compound; functional; lowest Γ-point phonon frequency excluding acoustic modes (imaginary reported as negative) [cm-1]
CaF2-type CoSi2; PET-OMAD-S (machine-learned potential); 330.8